a free-standing (101) film of 5 cation layers cut from polar orthorhombic (Pmn21) HfO2, indexed on a 3.4 × 5.1 × 3.8 Å cell, bare, faces named by its polarization as cut by r²SCAN+rVV10 (remark: not checked against measurements; the film left that phase as it relaxed, and what it became depends on the search) -> slab energy in excess of the bulk crystal divided by the total area of both surfaces 1.773 J m⁻², excess energy over the monoclinic bulk crystal (space group P21/c) 688.3 meV per cation, vacuum level step across the film (positive-polarization side minus negative-polarization side) -0.04 eV
slab model of the monoclinic Hf0.5Zr0.5O2 (001) surface (P21/c, free-standing, 4 cation layers), clean slab, Hf planes alternating with Zr planes, in-plane lattice optimized, areas referred to the as-cut slab by LDA on r²SCAN+rVV10 geometries (remark: not checked against measurements; the film left that phase as it relaxed, and what it became depends on the search) -> slab energy in excess of the bulk crystal divided by the total area of both surfaces 1.251 J m⁻², excess energy over the monoclinic bulk crystal (space group P21/c) 519.5 meV per cation, absolute difference in E_vac between the top and bottom surfaces 0.00 eV